formula; case; theory; remark; result
bare Cu(111); Si atom (bonded to 3 O and C) of intact adsorbed SiPh(OMe)3, coverage 0.67 per nm²; r2SCAN ΔSCF on r2SCAN+rVV10 geometries; not checked against measurements; "core-level Si 2p3/2 binding-energy shift (relative to Si bonded to 3 O and C in gaseous SiPh(OMe)3, after adding the adsorbate-free surface's work function) 0.16 eV; initial-state part of the Si 2p3/2 shift (relative to Si bonded to 3 O and C in gaseous SiPh(OMe)3, after adding the adsorbate-free surface's work function) 2.00 eV; final-state (screening) part of the Si 2p3/2 shift (relative to Si bonded to 3 O and C in gaseous SiPh(OMe)3, after adding the adsorbate-free surface's work function) -1.84 eV"
adsorbate-free hexagonal La₂O₃(0001); "Si atom (in Cl3Si; bonded to 3 Cl, and to O of the surface) of reacted SiCl4 (split into Cl3Si (on La and O) and Cl (on La)), at a coverage of 0.83/nm²"; HSE06 ΔSCF on r2SCAN+rVV10 geometries; "not checked against measurements; other products may be lower; a little less sure, as it converged slowly"; core-level Si 2p3/2 binding-energy shift (relative to Si bonded to 4 Cl in gaseous SiCl4) -1.96 eV